Computed values

1. Pd2Si (space group P-62m), Sn migration by the vacancy mechanism, on Pd's site, paired with a vacancy of Pd, rich limits set by the pure elements or spontaneous vacancies, ignoring other compounds: RPBE on r2SCAN geometries (remark: the same calculation in r2SCAN missed its lab check; an upper bound; diffusion in real samples may be far faster) activation energy of diffusion with equilibrium vacancies (Pd-rich) 2.33 eV, activation energy of diffusion with equilibrium vacancies (Si-rich) 1.34 eV
2. ZrC (space group No. 225), Pd diffusing by the vacancy mechanism, Zr-substitutional, in a pair with V_Zr, rich limits at Δμ_i = 0 or zero vacancy formation energy, whichever is reached first, without other compounds: r2SCAN (remark: this method missed its lab check; a lower path may be missing; diffusion in real samples may be far faster) activation energy of diffusion with equilibrium vacancies (Zr-rich) 9.34 eV, activation energy of diffusion with equilibrium vacancies (C-rich) 8.19 eV
3. WSi2 (space group No. 139), Sb diffusing by the vacancy mechanism, Si-substitutional, in a pair with V_Si, rich limits at Δμ_i = 0 or zero vacancy formation energy, whichever is reached first, without other compounds: r2SCAN (remark: this method missed its lab check; may not be converged with the cell's size; diffusion in real samples may be far faster) activation energy of diffusion with equilibrium vacancies (W-rich) 1.53 eV, activation energy of diffusion with equilibrium vacancies (Si-rich) 1.99 eV
4. NiSi2 (space group No. 225), Rh diffusing by the vacancy mechanism, Ni-substitutional, in a pair with V_Ni, rich limits at Δμ_i = 0 or zero vacancy formation energy, whichever is reached first, without other compounds: PBEsol on r2SCAN geometries (remark: the same calculation in r2SCAN missed its lab check; an upper bound; diffusion in real samples may be far faster) activation energy of diffusion with equilibrium vacancies (Ni-rich) 6.20 eV, activation energy of diffusion with equilibrium vacancies (Si-rich) 4.84 eV
5. MoC (space group No. 187), Na diffusing by the vacancy mechanism, Mo-substitutional, in a pair with V_Mo, rich limits at Δμ_i = 0 or zero vacancy formation energy, whichever is reached first, without other compounds: optB86b-vdW on r2SCAN geometries (remark: the same calculation in r2SCAN missed its lab check; diffusion in real samples may be far faster) activation energy of diffusion with equilibrium vacancies (Mo-rich) 8.41 eV, activation energy of diffusion with equilibrium vacancies (C-rich) 7.96 eV
6. IrO2 (space group No. 136), Sn diffusing by the vacancy mechanism, Ir-substitutional, in a pair with V_Ir, rich limits at Δμ_i = 0 or zero vacancy formation energy, whichever is reached first, without other compounds: PBEsol on r2SCAN geometries (remark: the same calculation in r2SCAN missed its lab check; a structure wasn't relaxed in its final electronic state; diffusion in real samples may be far faster) activation energy of diffusion with equilibrium vacancies (Ir-rich) 7.68 eV, activation energy of diffusion with equilibrium vacancies (O-rich) 5.02 eV
7. TaN (space group No. 187), Sb diffusing by the vacancy mechanism, N-substitutional, in a pair with V_N, rich limits at Δμ_i = 0 or zero vacancy formation energy, whichever is reached first, without other compounds: optB86b-vdW on r2SCAN geometries (remark: the same calculation in r2SCAN missed its lab check; a structure wasn't relaxed in its final electronic state; diffusion in real samples may be far faster) activation energy of diffusion with equilibrium vacancies (Ta-rich) 6.33 eV, activation energy of diffusion with equilibrium vacancies (N-rich) 9.00 eV
8. Ti (space group No. 194), Rh diffusing by the vacancy mechanism, on the Ti sublattice, in a pair with one Ti vacancy: PBEsol on r2SCAN geometries (remark: the same calculation in r2SCAN missed its lab check on differences between solutes; a lower path may be missing) activation energy of diffusion with equilibrium vacancies 2.72 eV, activation energy of diffusion at a fixed vacancy concentration 0.50 eV
9. Re (space group No. 194), Cr diffusing by the vacancy mechanism, on the Re sublattice, in a pair with one Re vacancy: r2SCAN (remark: this method missed its lab check on differences between solutes) activation energy of diffusion with equilibrium vacancies 4.72 eV, activation energy of diffusion at a fixed vacancy concentration 1.47 eV
10. W2C (space group No. 162), Ta diffusing by the vacancy mechanism, W-substitutional, in a pair with V_W, rich limits at Δμ_i = 0 or zero vacancy formation energy, whichever is reached first, without other compounds: PBEsol on r2SCAN geometries (remark: the same calculation in r2SCAN missed its lab check; diffusion in real samples may be far faster) activation energy of diffusion with equilibrium vacancies (W-rich) 4.96 eV, activation energy of diffusion with equilibrium vacancies (C-rich) 4.85 eV
11. Hf (space group No. 194), Cd diffusing by the vacancy mechanism, on the Hf sublattice, in a pair with one Hf vacancy: r2SCAN (remark: this method missed its lab check on differences between solutes) activation energy of diffusion with equilibrium vacancies 3.47 eV, activation energy of diffusion at a fixed vacancy concentration 0.95 eV
12. TiSi2 (space group Cmcm), Nb migration by the vacancy mechanism, on Ti's site, paired with a vacancy of Ti, axes a < c < b, rich limits set by the pure elements or spontaneous vacancies, ignoring other compounds: PBEsol on r2SCAN geometries (remark: the same calculation in r2SCAN missed its lab check; an upper bound; diffusion in real samples may be far faster) activation energy of diffusion with equilibrium vacancies (Ti-rich) 8.49 eV, activation energy of diffusion with equilibrium vacancies (Si-rich) 6.48 eV
13. Al3Nb (space group No. 139), Ru diffusing by the vacancy mechanism, initial Ru substitution on the Al sublattice with an Al vacancy, most stable pair places Ru on a Nb site, chemical-potential bounds set by the pure elements or zero vacancy formation energy, no other compounds considered: optB86b-vdW on r2SCAN geometries (remark: the same calculation in r2SCAN missed its lab check; diffusion in real samples may be far faster) activation energy of diffusion with equilibrium vacancies (Nb-rich) 2.72 eV, activation energy of diffusion with equilibrium vacancies (Al-rich) 3.28 eV
14. AlTa2C (space group No. 194), Cd diffusing by the vacancy mechanism, on the Al sublattice, in a pair with one Al vacancy: PBEsol on r2SCAN geometries (remark: the same calculation in r2SCAN missed its lab check; diffusion in real samples may be far faster) activation energy of diffusion with equilibrium vacancies (against bulk Al) 3.74 eV
15. Os (space group No. 194), Cd diffusing by the vacancy mechanism, on the Os sublattice, in a pair with one Os vacancy: optB86b-vdW on r2SCAN geometries (remark: the same calculation in r2SCAN missed its lab check on differences between solutes) activation energy of diffusion with equilibrium vacancies 5.77 eV, activation energy of diffusion at a fixed vacancy concentration 2.46 eV